Calculated properties

GGA-PBEsol run on As1 Hf2 Si1 Te2, neutral V_Si defect in a sheet, supercell size: 54 atoms (remark: doubtful) finished: density of states within about 0.4 eV of the Fermi energy = 0.242 states/eV per atom
GGA-PBEsol run on tetragonal Ge2 Mn1 Ni1 Sr1 (I-4m2, #119) finished: polycrystalline transverse sound velocity = 2.598 km/s, Debye temperature from elastic wave velocities = 328.8 K
r2SCAN+SOC run on Sc4Au3In (R-3m), (11-20) surface, 4.8 Å film finished: density of states within about 0.2 eV of the Fermi energy = 0.928 states/eV per atom
HSE run on monoclinic Al1 N6 Sc4 Y1 (Cm, #8), neutral V_Sc defect (site 4 of 4), supercell size: 24 atoms finished: computed maximum gap around the Fermi energy = 0.816 eV, computed energy gap between occupied and unoccupied states = 0.000 eV, cell spin magnetic moment = 3 μ_B, largest local magnetic moment (spin contribution) = 0.598 μ_B
rVV10 run on trigonal Nb3 S4 (P-3m1, #164) finished: formation enthalpy = -1.15 eV atom⁻¹
optB88-vdW run on NiSnSb (R-3m), Bi substituting for Sb, 1 in 8 finished: density of states within about 0.4 eV of the Fermi energy = 0.512 states/eV per atom
GGA-PBEsol run on cubic Ru1 Ta3 (Pm-3n, #223), Zr_Ta defect, sublattice concentration 1/24 finished: substitution energy = 0.34 eV
HSE03 run on trigonal Ga8 S2 Se5 Te1 (P3m1, #156) finished: computed maximum gap around the Fermi energy = 1.084 eV, computed energy gap between occupied and unoccupied states = 1.084 eV
r²SCAN run on Y3Au2Ag (P4/mmm), neutral Y vacancy (14-fold site), 24-atom cell finished: mean outward relaxation of the nearest neighbours around the defect = 0.013 Å, largest host-atom relaxation distance = 0.519 Å
GGA-PBEsol run on tetragonal Ir1 La2 O2 P2 Rh1 (P-4m2, #115), neutral V_O defect (site 2 of 2), supercell size: 32 atoms finished: density of states within about 0.4 eV of the Fermi energy = 0.458 states/eV per atom
GGA-PBEsol run on FrNa2P (Pmmn) finished: computed energy gap between occupied and unoccupied states = 0.029 eV
EAM (force field) run on FeCo6Pd (P3m1) finished: second-order elastic constant C44 = 53.28 GPa, Voigt-Reuss-Hill Poisson ratio ν_VRH = 0.358, longitudinal acoustic velocity (polycrystalline average) = 5.208 km/s, polycrystalline transverse sound velocity = 2.449 km/s, Debye temperature from elastic wave velocities = 361.1 K
HSE run on tetragonal Cr2 N2 Ti1 W1 (P4mm, #99), S_N defect (next to 1 Cr, 1 Ti and 4 W), sublattice concentration 1/8 finished: density of states within about 0.4 eV of the Fermi energy = 0.315 states/eV per atom
HSE run on orthorhombic Cu2 Mg1 S4 Si1 (Pmn21, #31), Ga_Mg defect, sublattice concentration 1/4 finished: computed energy gap between occupied and unoccupied states = 0.656 eV, cell spin magnetic moment = 1 μ_B, largest local magnetic moment (spin contribution) = 0.263 μ_B
HSE run on K2NiF4-type Ba2ZrO4, vanadium at the Zr position, sublattice concentration 1/5 finished: computed energy gap between occupied and unoccupied states = 3.235 eV, cell spin magnetic moment = 1 μ_B, largest local magnetic moment (spin contribution) = 0.855 μ_B
r2SCAN+rVV10 run on TaW3Se7Te (P3m1), neutral Se vacancy (site 6 of 7), 48-atom cell, from the pure elements finished: formation energy E_f = 3.57 eV
r²SCAN run on CaNiCu4 (P-6m2), Mg substituting for Ca, 25% Mg finished: a-axis lattice constant = 4.948 Å, c-axis length = 3.981 Å, ⟨d⟩ from the doped site to its 18 NNs = 3.033 Å, relative change in volume per atom = -1.848 %
optPBE-vdW run on rhombohedral Al5 Co1 Cu1 (R3m, #160), (11-20) surface, thickness t = 4.2 Å finished: density of states within about 0.2 eV of the Fermi energy = 0.531 states/eV per atom, largest local magnetic moment (spin contribution) = 1.380 μ_B
vdW-DF run on rhombohedral K2 O8 Pb1 W2 (R-3m, #166) (remark: doubtful) finished: m_e* = 2.15 m_e
B3LYP run on trigonal Cs2 F12 La2 Pb1 Sn1 (P3, #143) (remark: doubtful: it includes the strain energy of another functional's geometry) finished: ΔE_mix vs. P321 CsLaPbF6 and P321 CsLaSnF6 = 0.449 meV atom⁻¹
r²SCAN run on BaHfAs2 (P63/mmc), neutral Hf vacancy, 32-atom cell, from the pure elements finished: formation energy E_f = 5.98 eV
LDA run on orthorhombic Au1 S4 V2 (Imm2, #44), neutral Au_S defect (3-fold site), supercell size: 35 atoms finished: density of states within about 0.4 eV of the Fermi energy = 0.543 states/eV per atom
r2SCAN+rVV10 run on tetragonal Mn5 Mo1 V4 (P4/mmm, #123), (1 1 0) surface, thickness t = 4.0 Å finished: work function = 4.72 eV
MVS run on MgAg3 (C2/m), neutral Ag vacancy (site 1 of 3), 32-atom cell finished: density of states within about 0.4 eV of the Fermi energy = 0.255 states/eV per atom